## trigonal NaLiCdTe2 (space group #156)
r2SCAN+rVV10 results
magnitude of the Li quadrupole coupling constant: 0.078 MHz
Li NQR frequency ν_NQR (highest line): 0.039 MHz
EFG tensor eigenvalue Vzz for Cd: -4.22 ×10²¹ V/m²
ηQ(Cd): 0.00

## rhombohedral RbNa2SbBr6 (space group #146)
r2SCAN+rVV10 results
magnitude of the Sb quadrupole coupling constant: 26.2 MHz
Sb NQR frequency ν_NQR (highest line): 7.86 MHz

## hexagonal NbRuB (space group #189)
r²SCAN results
magnitude of the Ru quadrupole coupling constant: 74.3 MHz
Ru NQR frequency ν_NQR (highest line): 21.2 MHz

## tetragonal Ti2NiPdCu2Ga2 (space group #115)
r²SCAN results
magnitude of the Ni quadrupole coupling constant: 1.37 MHz
Ni NQR frequency ν_NQR (highest line): 0.686 MHz
EFG tensor eigenvalue Vzz for Pd: -0.37 ×10²¹ V/m²
ηQ(Pd): 0.00
magnitude of the Pd quadrupole coupling constant: 5.89 MHz
Pd NQR frequency ν_NQR (highest line): 1.77 MHz

## Ba2DyReO6 (space group Fm-3m)
r²SCAN results
magnitude of the O quadrupole coupling constant: 1.31 MHz
O NQR frequency ν_NQR (highest line): 0.391 MHz

## monoclinic Ga2TeSeS (space group #9)
r2SCAN+rVV10 results
magnitude of the S quadrupole coupling constant: 18.0 MHz
S NQR frequency ν_NQR (highest line): 9.04 MHz

## CrRuRh4 (space group C2/m)
r²SCAN results
magnitude of the Ru quadrupole coupling constant: 26.1 MHz
Ru NQR frequency ν_NQR (highest line): 7.83 MHz

## rhombohedral RbScIn2Br6 (space group #148)
r2SCAN+rVV10 results
magnitude of the Sc quadrupole coupling constant: 0.616 MHz
Sc NQR frequency ν_NQR (highest line): 0.132 MHz
EFG tensor eigenvalue Vzz for In: -3.11 ×10²¹ V/m²
ηQ(In): 0.00
magnitude of the In quadrupole coupling constant: 58.1 MHz
In NQR frequency ν_NQR (highest line): 9.68 MHz

## trigonal Rh3Cu2Sb (space group #164)
r²SCAN results
magnitude of the Sb quadrupole coupling constant: 31.8 MHz
Sb NQR frequency ν_NQR (highest line): 9.54 MHz

## tetragonal LaCu9Al4 (space group #140)
r²SCAN results
magnitude of the Al quadrupole coupling constant: 4.22 MHz
Al NQR frequency ν_NQR (highest line): 1.22 MHz

## rhombohedral Mn2GaCr3Se8 (space group #166)
r²SCAN results
magnitude of the Ga quadrupole coupling constant: 1.05 MHz
Ga NQR frequency ν_NQR (highest line): 0.524 MHz
EFG tensor eigenvalue Vzz for Cr: -1.03 ×10²¹ V/m²
ηQ(Cr): 0.55
magnitude of the Cr quadrupole coupling constant: 3.75 MHz
Cr NQR frequency ν_NQR (highest line): 1.97 MHz

## tetragonal La2NiCu3Ga4 (space group #115)
r²SCAN results
magnitude of the Ni quadrupole coupling constant: 3.05 MHz
Ni NQR frequency ν_NQR (highest line): 1.52 MHz